DFT results

Q: What does WC give for a (110)-oriented surface of tetragonal WMo2Cr intermetallic (P4/mmm, No. 123) (thickness t = 8.7 Å)?
A: The work function Φ is 4.7 eV.

Q: What does BEEF-vdW give for Ni incorporated on the Pd sublattice (10-fold site) in a sheet of palladium tin selenide Pd5SnSe2 (1/20 substitution)?
A: The work function Φ is 5.1 eV.

Task: estimate the DFT (r2SCAN) result for a (100)-oriented surface of monoclinic Fe2Pt2Pd5 intermetallic (C2/m, No. 12) (thickness t = 8.2 Å).
Answer: work function Φ 4.7 eV

Q: What does hybrid DFT (HSE06) give for a (110) film of TaNbCrRu intermetallic (ca. 11 Å thick, outermost chromium exchanged for manganese)?
A: The work function Φ is 4.7 eV.